{"formula": "FePdPt", "sg": "I4mm, #107", "xc": "DFT-r2SCAN", "self-consistent anisotropy field B_a at the r2SCAN level [T]": 6.3, "self-consistent r2SCAN magnetic hardness parameter": 1.72, "theoretical limit of the maximum energy product (self-consistent r2SCAN) [kJ/m³]": 226, "μ_0M (r2SCAN) [T]": 1.07}
{"formula": "Ni₂Al₆O₁₁", "sg": "P1, #1", "xc": "r2SCAN+U", "largest local moment [μB]": 1.68, "J_s [T]": 0.00, "min(E_non-FM) − E_FM [meV per magnetic atom]": -3}
{"formula": "FeCuAsI", "sg": "P2₁, #4", "xc": "r2SCAN+rVV10", "formation energy per atom [eV atom⁻¹]": -0.09}
{"formula": "SrCuO", "sg": "P4/nmm", "xc": "DFT-r2SCAN", "remark": "the magnetic order is undecided", "largest local moment [μB]": 0.05, "J_s [T]": 0.06, "abs((N_↑ − N_↓)/(N_↑ + N_↓)) at E_F [%]": 10}
{"formula": "Cu₃VS₃", "sg": "Cm, #8", "xc": "r2SCAN+rVV10", "theoretical bandgap energy [eV]": 0.00}
{"formula": "Al2VO4", "sg": "Pma2", "xc": "r2SCAN+U", "energy above the convex hull of competing phases [meV atom⁻¹]": 38}
{"formula": "Zr₂AuIn₂", "sg": "P4̄m2, #115", "xc": "DFT-r2SCAN", "formation energy per atom [eV atom⁻¹]": -0.47}
{"formula": "Y3ScCu4Ge2Si2", "sg": "Cmc21", "xc": "r2SCAN+rVV10", "net magnetization [Bohr magnetons per atom]": 0.00}
{"formula": "Fe₃Co₄Si", "sg": "P4/mbm, #127", "xc": "DFT-r2SCAN", "V/N [A^3/atom]": 11.2}
{"formula": "Ti3BO", "sg": "Pnma", "xc": "DFT-r2SCAN", "formation energy per atom [eV atom⁻¹]": -1.54}
{"formula": "W2Al4Si", "sg": "P2/m", "xc": "DFT-r2SCAN", "net magnetization [Bohr magnetons per atom]": 0.00}
{"formula": "K₄MnFe₃O₈", "sg": "P4̄, #81", "xc": "DFT-HSE06", "V/N [A^3/atom]": 15.5}